Calculated properties

AgAu$_{2}$Sc$_{2}$InO$_{6}$ (C2/m) by G0W0@r²SCAN (with r²SCAN's spin-orbit coupling added) => calculated spin-orbit-corrected G0W0 minimum direct gap 3.68 eV, lowest direct bandgap relative to the fundamental bandgap (one-shot GW with spin-orbit interaction) 0.83 eV
Li$_{3}$Zn$_{2}$Be$_{2}$Al$_{3}$S$_{10}$ (I$\bar{4}$2d) by G0W0@r²SCAN (with r²SCAN's spin-orbit coupling added) => calculated spin-orbit-corrected G0W0 minimum direct gap 5.14 eV, lowest direct bandgap relative to the fundamental bandgap (one-shot GW with spin-orbit interaction) 0.00 eV